{"compound": "atomic F adsorbed on clean Ir(111)", "system": "coverage 0.98 per nm²", "method": "vdW-DF2", "shortest bond from adsorbate F to surface Ir [Å]": 2.00}